Simulation summary

DFT (PBEsol) predicts that a substitutional silver impurity (Ag_Ni) in nickel (remark: the same calculation in RPBE missed its lab check) has an isotropic elastic dipole (positive for lattice expansion) of 9.2 eV.
r2SCAN-D4//ωB97X-D3(BJ) predicts that the gas-phase DEA reaction CHFI2 + e⁻ → CFI2 + H⁻ (remark: not checked against measurements) has a 0 K thermochemical threshold energy of 3.08 eV.
harmonic transition-state theory on r2SCAN+rVV10//rev-vdW-DF2 gives the reaction MoCp(CO)2(NO)* → Mo(cyclo[CCHCHCHCH])(CO)2(NO)* + H* on Mo(110) precovered with 1.7 (Cp) per nm² (supercell area of 1.75 nm²) (remark: the same calculation in rev-vdW-DF2 missed its lab check on clean surfaces' barriers; the barrier may be too high, as the path starts above the reactants' lowest state; may be too fast, as any rise to the separated fragments isn't counted) a base-10 logarithm of the reaction probability per incident gas molecule at 300 °C, if not blocked by the layer of 0.0.
LAK on r2SCAN geometries gives an In atom (neighbours O at 2.19, 2.20, 2.21, 2.22, 2.24 and 2.33 Å; nearest metal Zn at 3.02 Å; 4.65 Å from the defect) at an O vacancy (charge +1; the missing O was bonded to 3 In and 1 Zn; nearest metals In at 2.2 Å, In at 2.2 Å, Zn at 2.7 Å, In at 2.8 Å and Zn at 3.7 Å) in amorphous In-Ga-Zn oxide (In:Ga:Zn = 10:1:1) (remark: not checked against measurements; a learned potential made the glass; the isotropic part lacks core polarization; this form is never the stable one in HSE06) a ¹¹⁵In isotropic hyperfine coupling constant of 114 MHz, a ¹¹⁵In hyperfine interaction along the principal axis of weakest coupling of 108 MHz, a second-strongest principal hyperfine coupling to the indium-115 nucleus of 109 MHz and a principal ¹¹⁵In hyperfine coupling constant of greatest magnitude of 126 MHz.
HSE06 hybrid DFT gives the phosphorus interstitial (P_i) in beta-trisilicon tetranitride (remark: a lower state may be missing; a further charge may be stable; this method missed its lab check) a most positive thermodynamically stable charge state of 2 e and a minimum stable charge q_min of -3 e.
a collision-limit estimate on ωB97M-V//PBE0-D3(BJ) predicts that the gas-phase reaction TeMe(CF3) → TeMe + CF3 (remark: not checked against measurements; spin-orbit coupling is treated only roughly) has a maximum possible log10 k∞ at 200 °C, k∞ in s⁻¹ of -6.1, a maximum possible log10 k∞ at 300 °C, k∞ in s⁻¹ of -1.8 and a maximum possible log10 k∞ at 400 °C, k∞ in s⁻¹ of 1.1.
ωB97M-V//r2SCAN+rVV10 gives WF6 adsorbed on a full inhibitor layer of (dimethylamino)trimethylsilane (bound by SiMe3(NMe2) + H* → SiC3H9* + C2H7N; 2.8 per nm²), less one molecule per cell, on amorphous SiO2 with 4.1×10¹⁴ OH/cm² (surface cell area 1.45 nm²) (remark: not checked against measurements; one patch of a glass that a learned potential made; the slab has a lower form) an adsorption energy of the intact molecule, negative when bound of -0.39 eV.
r2SCAN meta-GGA predicts that F at an interstitial site in amorphous In-Zn oxide (In:Zn = 5:1 at. ratio) (fluoride site at q = -1, F–In bond lengths 2.12, 2.19 and 2.35 Å, EF at the CBM, referenced to ½F2) (remark: a learned potential made the glass; not checked against measurements; one site in one model) has a defect formation energy E^f[X^q] for q = -1 of -3.21 eV.
DFT (PBEsol) gives YAu2Si2 [I4/mmm] (r2SCAN structure) a ρλ along the a axis at constant λ of 17.7 ×10⁻¹⁶ Ω m², a ρ₀λ product along c (constant mean free path approximation) of 14.9 ×10⁻¹⁶ Ω m² and a ρλ product (constant mean free path, from the direction-averaged conductivity) of 16.7 ×10⁻¹⁶ Ω m².
r2SCAN+rVV10 predicts that monoclinic P21/c Hf0.5Zr0.5O2 with 12.5% of the cation sites substituted by Nb and 3.12% left vacant for charge compensation (fully relaxed, single Zr14Hf13Nb4O64 SQS) (remark: not checked against measurements) has an average ion-clamped dielectric constant ε∞ of 4.89.
scalar-relativistic r2SCAN gives an isolated pair of neutral Ne and V atoms (lowest electronic state found, the interaction energy over the bare nuclei's repulsion) (remark: not checked against measurements; r2SCAN's free V atom has a configuration that isn't the lowest in CCSD(T)) a screening function Φ(R = 2.2 Å) of 0.000124, a screening function Φ(R = 2.4 Å) of 6.48e-05 and a screening function Φ(R = 2.6 Å) of 3.53e-05.
scalar-relativistic CCSD(T) predicts that an isolated pair of neutral Na and Xe atoms (lowest electronic state found, head-on collision, by centre-of-mass energy) (remark: not checked against measurements) has a classical turning point at 1000 eV of 0.525 angstrom.